Simulation summary

Q: What does rSCAN give for a 2D slab of chromium silicon telluride (R-3) (1 layer)?
A: The ionization energy is 5.21 eV.

Task: estimate the r2SCAN result for the (001) face of CuCo₂As₂O₈ (P-1) (6.2 Å film).
Answer: ionization energy 6.58 eV

Q: What does PBEsol give for the (110) face of lead diselenide (Pa-3) (10.1 Å film)?
A: The ionization energy is 4.38 eV.

Task: estimate the PBEsol+D3(BJ) result for a 2D slab of ordered Sn₀.₅Ge₀.₅S₀.₇₅Se₁.₂₅ (remark: doubtful).
Answer: ionization energy 6.12 eV

Task: estimate the r2SCAN result for the (001) face of CsTlF₂ (C2/m) (10.8 Å film).
Answer: ionization energy 5.40 eV

Task: estimate the HSE06 result for the (110) face of radium fluoride (Fm-3m) (6.7 Å film).
Answer: ionization energy 7.35 eV

Q: What does LDA give for a neutral S vacancy (site 4 of 4) in a sheet of W2MoS4Te2 (27-atom cell) (remark: doubtful)?
A: The ionization energy is 4.69 eV.

Q: What does LDA give for a 2D slab of ZrGeSeTe₃ (Cmc2₁) (1 layer)?
A: The ionization energy is 5.04 eV.